Au5 Sn1 in R32, no. 155, +2.4% strain along [0001], no Poisson relaxation
functional: MACE-MPA-0 (machine-learned potential)
energy relative to the unstrained structure: 3.609 meV atom⁻¹
σ_uniaxial (tensile > 0): 2.401 GPa

rock-salt CaS in Fm-3m, +1.6% biaxial strain in the (111) plane
functional: PBEsol
energy relative to the unstrained structure: 4.034 meV atom⁻¹
mean biaxial stress (tension positive): 1.788 GPa

C in Fd-3m, no. 227, +1.6% equibiaxial strain in (001), other strain components zero
functional: PBE
energy relative to the unstrained structure: 10.38 meV atom⁻¹
mean biaxial stress (tension positive): 17.63 GPa

ordered In₀.₅Ga₀.₅N in R3m, no. 160, under uniaxial strain of +2.4% in the [0001] direction
functional: LDA
energy relative to the unstrained structure: 6.773 meV atom⁻¹
σ_uniaxial (tensile > 0): 6.861 GPa

Ag, under +3% shear between [001] and [110]
functional: PBE+SOC
remark: doubtful
energy relative to the unstrained structure: 1.146 meV atom⁻¹

rock-salt PbSe in Fm-3m, -1% biaxial strain in the (111) plane
functional: PET-MAD-S 1.6 (machine-learned potential)
energy relative to the unstrained structure: 0.975 meV atom⁻¹
mean biaxial stress (tension positive): -0.550 GPa

Ge2 Si1 in I4₁/amd, no. 141, biaxial ε_∥ = +2%, (001) plane
functional: PBE
energy relative to the unstrained structure: 7.272 meV atom⁻¹
mean biaxial stress (tension positive): 2.486 GPa

ordered Sc₀.₅Al₀.₅N in P4/nmm, no. 129, +2.4% equibiaxial strain in (001), other strain components zero
functional: PBEsol
energy relative to the unstrained structure: 16.24 meV atom⁻¹
mean biaxial stress (tension positive): 10.51 GPa

B1 N1 in P-6m2, no. 187, biaxial ε_∥ = -3%, (0001) plane
functional: LDA
energy relative to the unstrained structure: 61.66 meV atom⁻¹
mean biaxial stress (tension positive): -40.40 GPa

B2 PdCu in Pm-3m, no. 221, under uniaxial strain of +1% in the [110] direction
functional: MACE-MPA-0 (machine-learned potential)
energy relative to the unstrained structure: 0.439 meV atom⁻¹
σ_uniaxial (tensile > 0): 1.054 GPa

cubic Li₃Sb, under uniaxial strain of -1% in the [111] direction
functional: r2SCAN
energy relative to the unstrained structure: 0.754 meV atom⁻¹
σ_uniaxial (tensile > 0): -1.116 GPa

NaNO2 in Imm2, +2.25% shear strain between [010] and [100]
functional: PET-MAD-S 1.6 (machine-learned potential)
energy relative to the unstrained structure: 0.350 meV atom⁻¹
σ_shear: 0.274 GPa